First-principles data

Si: the Si(001) surface with 1 P and 2 H added, and 2 Si removed, structure 6c5f7c by r²SCAN => relative energy (starting structure = 0) 0.01 eV